We ran PBEsol on PbRhO3 (P63/mmc) (remark: doubtful: two programs disagree under PBEsol) and found that its E_f is -0.9 eV/atom.

When PtNiGe2 (Pm) (-1.2% isotropic strain within the (100) plane) is calculated with PBEsol, the near-Fermi-level density of states (DOS, window half-width ≈ 0.4 eV) is 0.320 states/eV per atom, the strain-induced change in total energy is 3.212 meV atom⁻¹ and the average of the two in-plane principal stresses (tension taken as positive) is -2.848 GPa.

When CTe2 (Pbcn) is calculated with PBEsol0, the calculated min. direct gap is 2.083 eV.

We ran HSE06 on Li3Y3Pd2PtSi3 (Imm2) and found that its calculated min. direct gap is 1.122 eV.

When Zn2SeTe (R3m) is calculated with Stillinger-Weber (force field), the B0 is 74 GPa.

We ran SCAN+rVV10 on HfZrTi2S4Se4 (C2/m) (2 GPa) and found that its cell volume per atom is 21 Å3/atom.

When CsVCl3 (P63/mmc) is calculated with PBEsol (remark: doubtful: the run may have ended in a false, metastable or unconverged electronic or spin state), the magnetization M is 0.5 μ_B/atom.

When Sc5Sb4Se (I4/m) (on the lattice of Sc5Sb4Te) is calculated with HSE06, the calculated band-gap energy is 0.0 eV.